Calculated properties

L12 PtNi3 in Pm-3m was studied in WC, where its magnetic moment equals 0.60 μB/atom. In experiments on it, the saturation moment per atom is 0.415 μB (Cu3Au type, 0 K, ordered state).